Calculated properties

KCaTa₂O₆ (potassium calcium tantalum oxide) (Fm3̄m), on the lattice of KBaTa2O6 by DFT-PBEsol => Poisson's ratio (Voigt–Reuss–Hill average) 0.268, longitudinal sound speed in the polycrystalline material 6.690 km s⁻¹, polycrystalline shear wave velocity 3.769 km s⁻¹, Debye temperature (elastic) 529.4 K
intermetallic Nb₃Ag (Pm3̄n) by optB88-vdW => Poisson's ratio (Voigt–Reuss–Hill average) 0.363, longitudinal sound speed in the polycrystalline material 5.152 km s⁻¹, polycrystalline shear wave velocity 2.387 km s⁻¹, Debye temperature (elastic) 305.3 K
A15 Zr₃Sn by DFT-r2SCAN => Poisson's ratio (Voigt–Reuss–Hill average) 0.318, longitudinal sound speed in the polycrystalline material 4.754 km s⁻¹, polycrystalline shear wave velocity 2.455 km s⁻¹, Debye temperature (elastic) 290.4 K
Rb₂MgMnF₆ (rubidium magnesium manganese fluoride) (Fm3̄m), spins ferromagnetic by DFT-PBEsol => Poisson's ratio (Voigt–Reuss–Hill average) 0.278, longitudinal sound speed in the polycrystalline material 5.337 km s⁻¹, polycrystalline shear wave velocity 2.961 km s⁻¹, Debye temperature (elastic) 406.2 K
Rb₂NaFeBr₆ (rubidium sodium iron bromide) (Fm3̄m), on the lattice of Cs2NaFeBr6 by DFT-PBEsol => Poisson's ratio (Voigt–Reuss–Hill average) 0.307, longitudinal sound speed in the polycrystalline material 2.644 km s⁻¹, polycrystalline shear wave velocity 1.395 km s⁻¹, Debye temperature (elastic) 146.8 K
Hf₄BC₃ (Pm3̄m) by DFT-r2SCAN => Poisson's ratio (Voigt–Reuss–Hill average) 0.214, longitudinal sound speed in the polycrystalline material 6.026 km s⁻¹, polycrystalline shear wave velocity 3.635 km s⁻¹, Debye temperature (elastic) 511.8 K
Ru3GaC (Pm-3m) by DFT-r2SCAN => Poisson's ratio (Voigt–Reuss–Hill average) 0.284, longitudinal sound speed in the polycrystalline material 6.701 km s⁻¹, polycrystalline shear wave velocity 3.683 km s⁻¹, Debye temperature (elastic) 523.1 K
intermetallic Ag₇Cu (Fm3̄m) by SG4 => Poisson's ratio (Voigt–Reuss–Hill average) 0.342, longitudinal sound speed in the polycrystalline material 4.098 km s⁻¹, polycrystalline shear wave velocity 2.009 km s⁻¹, Debye temperature (elastic) 266.2 K
ordered RbCd₀.₅Zn₀.₅F₃ (Fm3̄m) by optB88-vdW => Poisson's ratio (Voigt–Reuss–Hill average) 0.292, longitudinal sound speed in the polycrystalline material 5.074 km s⁻¹, polycrystalline shear wave velocity 2.750 km s⁻¹, Debye temperature (elastic) 363.3 K
intermetallic Rh₇Cd (Fm3̄m) by DFT-r2SCAN => Poisson's ratio (Voigt–Reuss–Hill average) 0.284, longitudinal sound speed in the polycrystalline material 5.839 km s⁻¹, polycrystalline shear wave velocity 3.206 km s⁻¹, Debye temperature (elastic) 437.7 K
intermetallic Cr₃Mo₅ (Im3̄m) by DFT-PBEsol => Poisson's ratio (Voigt–Reuss–Hill average) 0.311, longitudinal sound speed in the polycrystalline material 6.759 km s⁻¹, polycrystalline shear wave velocity 3.538 km s⁻¹, Debye temperature (elastic) 490.6 K
intermetallic MgHfNi₄ (F4̄3m) by DFT-PBEsol => Poisson's ratio (Voigt–Reuss–Hill average) 0.298, longitudinal sound speed in the polycrystalline material 5.477 km s⁻¹, polycrystalline shear wave velocity 2.940 km s⁻¹, Debye temperature (elastic) 417.4 K
intermetallic ZrCu₄Mg (F4̄3m) by DFT-HSE06 => Poisson's ratio (Voigt–Reuss–Hill average) 0.289, longitudinal sound speed in the polycrystalline material 5.159 km s⁻¹, polycrystalline shear wave velocity 2.811 km s⁻¹, Debye temperature (elastic) 380.9 K
intermetallic Ti₆PtIn (Pm3̄) by DFT-PBEsol => Poisson's ratio (Voigt–Reuss–Hill average) 0.312, longitudinal sound speed in the polycrystalline material 5.431 km s⁻¹, polycrystalline shear wave velocity 2.841 km s⁻¹, Debye temperature (elastic) 373.1 K
CaAg6Ge2 (P4/mmm), on the lattice of CaAg6Sn2 by DFT-r2SCAN => Poisson's ratio (Voigt–Reuss–Hill average) 0.331, longitudinal sound speed in the polycrystalline material 3.017 km s⁻¹, polycrystalline shear wave velocity 1.518 km s⁻¹, Debye temperature (elastic) 182.5 K
intermetallic ScNi₂ (Fd3̄m) by optPBE-vdW => Poisson's ratio (Voigt–Reuss–Hill average) 0.317, longitudinal sound speed in the polycrystalline material 5.768 km s⁻¹, polycrystalline shear wave velocity 2.989 km s⁻¹, Debye temperature (elastic) 414.9 K
intermetallic AgNi₄Sn (F4̄3m) by DFT-PBEsol => Poisson's ratio (Voigt–Reuss–Hill average) 0.379, longitudinal sound speed in the polycrystalline material 4.790 km s⁻¹, polycrystalline shear wave velocity 2.115 km s⁻¹, Debye temperature (elastic) 302.7 K
intermetallic Ta₂MoOs (Fm3̄m), on the lattice of Ta2MoFe by DFT-r2SCAN => Poisson's ratio (Voigt–Reuss–Hill average) 0.291, longitudinal sound speed in the polycrystalline material 5.764 km s⁻¹, polycrystalline shear wave velocity 3.130 km s⁻¹, Debye temperature (elastic) 418.2 K
TiRuRhB (F-43m) by DFT-r2SCAN => Poisson's ratio (Voigt–Reuss–Hill average) 0.336, longitudinal sound speed in the polycrystalline material 6.630 km s⁻¹, polycrystalline shear wave velocity 3.295 km s⁻¹, Debye temperature (elastic) 479.3 K
double perovskite Ba₂CdWO₆ by DFT-PBEsol => Poisson's ratio (Voigt–Reuss–Hill average) 0.313, longitudinal sound speed in the polycrystalline material 5.243 km s⁻¹, polycrystalline shear wave velocity 2.734 km s⁻¹, Debye temperature (elastic) 373.7 K
TiTe₂ (titanium telluride) (Pa3̄) by r2SCAN+D3(BJ) => Poisson's ratio (Voigt–Reuss–Hill average) 0.250, longitudinal sound speed in the polycrystalline material 4.124 km s⁻¹, polycrystalline shear wave velocity 2.381 km s⁻¹, Debye temperature (elastic) 262.2 K
intermetallic TiMo₄In (F4̄3m), on the lattice of TiFe4In by DFT-PBEsol => Poisson's ratio (Voigt–Reuss–Hill average) 0.370, longitudinal sound speed in the polycrystalline material 7.857 km s⁻¹, polycrystalline shear wave velocity 3.573 km s⁻¹, Debye temperature (elastic) 512.9 K
BeCu₃S₄ (beryllium copper sulfide) (P4̄3m) by DFT-HSE06 => Poisson's ratio (Voigt–Reuss–Hill average) 0.332, longitudinal sound speed in the polycrystalline material 5.665 km s⁻¹, polycrystalline shear wave velocity 2.844 km s⁻¹, Debye temperature (elastic) 372.0 K
YIn₃N₄ (yttrium indium nitride) (Pm3̄m) by DFT-PBEsol => Poisson's ratio (Voigt–Reuss–Hill average) 0.245, longitudinal sound speed in the polycrystalline material 6.314 km s⁻¹, polycrystalline shear wave velocity 3.667 km s⁻¹, Debye temperature (elastic) 514.7 K
TaIrCo4 (F-43m) by DFT-r2SCAN (remark: doubtful) => Poisson's ratio (Voigt–Reuss–Hill average) 0.335, longitudinal sound speed in the polycrystalline material 5.232 km s⁻¹, polycrystalline shear wave velocity 2.610 km s⁻¹, Debye temperature (elastic) 377.4 K
NiF₃ (nickel fluoride) (Pm3̄m), on the lattice of TiF3 by MACE-MPA-0 (machine-learned potential) => Poisson's ratio (Voigt–Reuss–Hill average) 0.184, longitudinal sound speed in the polycrystalline material 5.497 km s⁻¹, polycrystalline shear wave velocity 3.420 km s⁻¹, Debye temperature (elastic) 449.9 K
intermetallic MgZrCd (P4/nmm) by DFT-HSE06 (remark: doubtful) => Poisson's ratio (Voigt–Reuss–Hill average) 0.276, polycrystalline shear wave velocity 2.396 km s⁻¹, Debye temperature (elastic) 284.1 K
Sc3BiN (Pm-3m), on the lattice of Sc3InN by DFT-HSE06 => Poisson's ratio (Voigt–Reuss–Hill average) 0.284, longitudinal sound speed in the polycrystalline material 5.416 km s⁻¹, polycrystalline shear wave velocity 2.974 km s⁻¹, Debye temperature (elastic) 379.4 K
intermetallic Ba₄Ni (Pm3̄m) by DFT-r2SCAN => Poisson's ratio (Voigt–Reuss–Hill average) 0.244, longitudinal sound speed in the polycrystalline material 2.456 km s⁻¹, polycrystalline shear wave velocity 1.430 km s⁻¹, Debye temperature (elastic) 127.5 K
ScPd₃B (scandium palladium boride) (Pm3̄m) by HISS => Poisson's ratio (Voigt–Reuss–Hill average) 0.460
Li₄FeP₂ (lithium iron phosphide) (Immm) by DFT-PBEsol => Poisson's ratio (Voigt–Reuss–Hill average) 0.285, longitudinal sound speed in the polycrystalline material 3.920 km s⁻¹, polycrystalline shear wave velocity 2.149 km s⁻¹, Debye temperature (elastic) 260.2 K
ordered Al₀.₅Ga₀.₅P₀.₂₅As₀.₇₅ (F4̄3m) by DFT-r2SCAN => Poisson's ratio (Voigt–Reuss–Hill average) 0.243, empirical Vickers hardness estimate 7.330 GPa, longitudinal sound speed in the polycrystalline material 5.832 km s⁻¹, polycrystalline shear wave velocity 3.398 km s⁻¹, Debye temperature (elastic) 399.4 K